Computed values

Calculations on ZnSnO2 (space group C2/m) with DFT-r2SCAN yield a density of 5.87 g/cm³, an energy above competing phases of 128 meV/atom and a cohesive energy of 3.99 eV/atom.
With r²SCAN+U, we obtain for tetragonal Pb2FeTaO6 (space group I4mm, #107) a density of 9.32 g/cm³.